{"formula": "Ba₄TiSn₃O₁₂", "sg": "Im3̄m", "xc": "GGA-PBE", "heat of formation [eV atom⁻¹]": -2.40}
{"formula": "Ga₂PAs (100)", "sg": "P4̄m2", "case": "d_slab = 13.7 Å", "xc": "HSE06@PBE", "valence band maximum below the vacuum level [eV]": 5.42}
{"formula": "In2GaAl3P6", "sg": "Cm", "xc": "GFN1-xTB (tight binding)", "longitudinal acoustic velocity (polycrystalline average) [km/s]": 5.776, "aggregate shear-wave velocity VS [km/s]": 3.106, "elastic Debye temperature θD [K]": 362.9}
{"formula": "LiAlF₄ (lithium aluminum tetrafluoride)", "case": "thin film exposing the (110) face, ~9 Å thick, outermost F replaced by H", "xc": "GGA-PBE", "valence band maximum below the vacuum level [eV]": 7.60}
{"formula": "Ni2SeTe", "sg": "P4mm", "case": "sheet, 1 layer", "xc": "SevenNet-l3i5 (machine-learned potential)", "remark": "doubtful: it includes the strain energy of another functional's geometry", "heat of formation [eV atom⁻¹]": -0.16}
{"formula": "CdZnSSe", "sg": "P3m1", "case": "(11-20) surface, 8.2 Å film", "xc": "HSE06@PBE", "valence band maximum below the vacuum level [eV]": 6.51}
{"formula": "Zn₂Sn₃O₈", "sg": "P6₃mc", "case": "neutral tin vacancy defect (VSn), 26-atom host supercell, chemical potentials taken from the elemental phases", "xc": "r²SCAN", "E_f [eV]": 10.41}
{"formula": "WSeS (tungsten sulfide selenide)", "sg": "C2/m", "case": "2D sheet, 3-layer", "xc": "PBE+D3(BJ)", "mean nearest-neighbour (NN) spacing [Å]": 2.448, "thickness between the outermost atoms [Å]": 16.06, "mean spacing of neighbouring layers [Å]": 6.294}
{"formula": "GeO₂ (germanium oxide)", "case": "thin film exposing the (101) face, film thickness ~7 Å", "xc": "GGA-PBEsol", "E_vac − E_CBM [eV]": 6.32}
{"formula": "Hf₂TiN₃", "sg": "P3̄m1", "case": "neutral nitrogen vacancy defect (VN) (next to 3 Hf and 3 Ti), 24-atom supercell", "xc": "GGA-PBEsol", "density of states within about 0.4 eV of the Fermi energy [states/eV per atom]": 0.371}
{"formula": "AuCu₃Sn₄", "sg": "C2", "case": "neutral tin-on-gold antisite (SnAu), 32-atom host supercell, chemical potentials taken from the elemental phases", "xc": "MACE-MPA-0 (machine-learned potential)", "E_f [eV]": 1.03}
{"formula": "InLiO", "sg": "P4/mmm", "case": "(110) surface, 10.4 Å film", "xc": "LDA", "γ_surf [J/m²]": 0.60}
{"formula": "Ta₂O₅ (tantalum(V) oxide)", "sg": "Cmmm", "xc": "GGA-PBEsol", "heat of formation [eV atom⁻¹]": -2.89, "experiment": "Ta2O5 (phase not stated): formation enthalpy = -2091.6 kJ/mol (298 K)"}
{"formula": "NaBi", "case": "thin film exposing the (110) face, slab thickness ca. 12 Å, Miller indices {100} in the underlying cubic lattice, Ag substitution at the outermost Na positions", "xc": "PW91", "vacuum work function [eV]": 4.22}
{"formula": "Be₂ZnCdSe₃Te", "sg": "Pmm2", "xc": "GGA-PBE", "aggregate shear-wave velocity VS [km/s]": 2.400, "elastic Debye temperature θD [K]": 280.1}
{"formula": "MoGeO₄", "sg": "Cmmm", "xc": "GGA-PBE", "remark": "not the ground state", "volume per atom [Å^3/atom]": 10.6}
{"formula": "ε-Ag₃Sn (100)", "sg": "Pmmn", "case": "d_slab = 7.3 Å", "xc": "GGA-PBE", "density of states within about 0.2 eV of the Fermi energy [states/eV per atom]": 0.323}
{"formula": "NiZnInSb", "sg": "P3m1", "case": "(11-20) surface, 8.5 Å film", "xc": "LDA", "density of states within about 0.2 eV of the Fermi energy [states/eV per atom]": 0.631}
{"formula": "GeSb₂SeTe₃", "sg": "R3m", "xc": "HSE", "remark": "doubtful: the k-points may have missed a band edge, or a crossing of bands", "calculated lowest direct bandgap [eV]": 0.337}
{"formula": "Zn₅S₂Se₂Te", "sg": "R3m", "xc": "MACE-MPA-0 (machine-learned potential)", "volume per atom [Å^3/atom]": 23.4}
{"formula": "MoRuSi", "sg": "F-43m", "case": "(110) surface, 6.1 Å film", "xc": "r²SCAN", "calculated band-gap energy [eV]": 0.00}
{"formula": "W₂B (tungsten hemiboride)", "sg": "I4/mcm", "case": "(101) surface plane, d_slab = 3.6 Å", "xc": "LDA", "vacuum work function [eV]": 4.03}
{"formula": "α-potassium tetrahydroborate (001)", "sg": "F4̄3m", "case": "d_slab = 10.0 Å", "xc": "GGA-PBE", "E_vac − E_CBM [eV]": 0.91}
{"formula": "TaNbP₂ (010)", "sg": "Pmm2", "case": "d_slab = 11.6 Å", "xc": "r²SCAN", "mean nearest-neighbour (NN) spacing [Å]": 2.477, "slab thickness between the outermost nuclei [Å]": 10.07, "minimum atomic pair distance r_min [Å]": 2.374}